Computed values

* TiHf2 in Pnma: r2SCAN ΔHf 0.02 eV/atom
* Zr3Fe8Sn in R3m: r2SCAN ΔHf -0.18 eV/atom
* RbRhP2O8 in C2/m: r2SCAN ΔHf -1.86 eV/atom
* RhCa2Sr in Pnma: r2SCAN ΔHf -0.25 eV/atom
* Sr4MgPd in C2/c: r2SCAN ΔHf -0.20 eV/atom
* Zn12Mg5La2 in R-3m: r2SCAN ΔHf -0.23 eV/atom
* RhCo2Hf3 in Cmmm: r2SCAN ΔHf -0.57 eV/atom
* Al6Au2Pd in Immm: r2SCAN ΔHf -0.54 eV/atom
* Cs4GaBr7 in C2: r²SCAN+rVV10 ΔHf -1.65 eV/atom
* Ti4GeC2P in P-6m2: r2SCAN ΔHf -1.01 eV/atom
* Cu2BiBr6 in P-1: r²SCAN+U+rVV10 ΔHf -0.58 eV/atom
* C7H3Cl2NO in P-1: r²SCAN+rVV10 ΔHf -0.11 eV/atom
* NiCo3 in Imm2: r2SCAN ΔHf 0.01 eV/atom
* InBi2 in P6/mmm: r²SCAN+rVV10 ΔHf 0.07 eV/atom
* Pt3ScLa2Si4 in P-4m2: r2SCAN ΔHf -1.14 eV/atom
* SnCo4Sc in F-43m: r2SCAN ΔHf -0.19 eV/atom